rev-vdW-DF2 on r2SCAN+rVV10 geometries gives the reaction La-O + NH3 → La-NH2 + H-O of one molecule with one La-O bond in La₂O₃ in the amorphous state (at one 2.36 Å bond picked as typical, with the attacked La bonded to 6 O, and the leaving O to 4 La at angles of 100°, 120° and 133° to the bond) (remark: not checked against measurements; a learned potential made the glass; other bonds change too; the search is unsure in glasses with a metal) an energy of the pre-reaction complex relative to the gas-phase molecule and the bare glass of 0.38 eV.